Calculated properties

At the DFT (PBEsol) level, Co3TlInO8 [Cm] shows an energy of mixing from Co3In2O8 and Co3Tl2O8 in the C2/m structure of 5.608 meV/atom, a Poisson's ratio (Hill average) of 0.339, a longitudinal speed of sound in a polycrystal of 5.890 km/s, a transverse speed of sound in a polycrystal of 2.907 km/s and an elastic Debye temperature of 441.3 K.